Within r²SCAN+rVV10 shifted to the HSE06 gap, Ba2GeTe2Se2 (No. 11) is found to have a long-wavelength limit of the optical refractive index n_∞ of 2.56, an ion-clamped dielectric constant of 6.54, a n(589 nm) of 2.92, a Δn (long-wavelength limit) of 0.179, a birefringence Δn at 589 nm of 0.466 and a direct optical absorption onset E_onset at 1 μm⁻¹ of 2.07 eV.

Pt3Cu5 (C2/m) was studied in r²SCAN, where its atomic volume equals 13.0 Å3/atom.

Rb2SrPu2O7 (Aem2) was studied in r²SCAN+U, where its Pu–O nearest-neighbor distance equals 1.97 angstrom, its Sr–O nearest-neighbor distance equals 2.61 angstrom and its Rb–O nearest-neighbor distance equals 2.86 angstrom.

Within r²SCAN, CaLaAu2 (No. 11) is found to have a R(450 nm) of 30 %, a R(550 nm) of 56 %, a R(633 nm) of 60 % and a R(650 nm) of 60 %.